Computed values

monoclinic NaAgCrO5 [C2/c] | r2SCAN+U | volume per atom: 13 Å^3/atom
Cl–Ge2Si2–NC film with a strain of −2% and hole doping of 25×10¹² cm⁻² | Quantum ESPRESSO (PBE, charged gate) | electric-field-induced band gap shift: 120 meV | V_gate: -2.72 V | capacitance-equivalent oxide thickness: 1.48 nm